Simulation summary

When ZnAu2SiS4 (Pmn21, #31) is calculated with HSE06, the calculated VBM–CBM gap is 2.5 eV.